First-principles data

γ-GeTe (space group Pnma) was studied in CHGNet 0.3.0 (machine-learned potential), where its energy relative to the rocksalt structure equals 25.31 meV/atom.

Within rev-vdW-DF2, Mo4STe7 (space group Cm) ((001)-plane biaxial strain: +2%, cell clamped out of plane) is found to have a mean distance to the nearest neighbour of 2.655 Å, a shortest distance from Te to its first shell of neighbours of 2.719 Å and a longest distance from Te to its first shell of neighbours of 2.761 Å.